r2SCAN+rVV10 run on W/Si(100)-p(2×2) (single adatom, clean surface with buckled dimers) (remark: it lies within the top layers, so is no ordinary adatom) finished: shortest interatomic distance to Si at the equilibrium adsorption site (lowest in energy) = 2.35 Å, adatom height at the lowest-energy site, relative to the outermost atom of the clean surface = -0.30 Å, atoms-in-molecules (AIM) charge at the lowest-energy site = 0.00 e, unsigned Hirshfeld spin moment of the adatom in its ground-state adsorption site = 0.00 μB